Crystal	Space group	System	Method	IP [eV]	measured
ordered GaP₀.₅Sb₀.₅ (112̄0) surface	#156	4.1 Å film	PBEsol	5.36	-
LaYO3	P-3m1	(11-20) surface, 7.6 Å film	PBEsol	4.13	-
TeZn (101̄0) surface	#186	7.4 Å film	LDA	5.41	TeZn (phase not stated): ionisation energy = 5.76 eV (photothreshold)
Al3PAs2	P3m1	(11-20) surface, 10.0 Å film	r2SCAN	5.71	-
Cd2MgS3	P3m1	(11-20) surface, 6.1 Å film	PBEsol	6.00	-
cristobalite-type GeO₂ (1 0 0) surface	#92	9.9 Å film	HSE06@PBE	9.68	-
ordered InSe₀.₅S₀.₅	#6	freestanding sheet, 2 layers	HSE06@PBE	6.26	-
AlGaO₃ (0001) surface	#148	4.5 Å film	PBE	5.88	-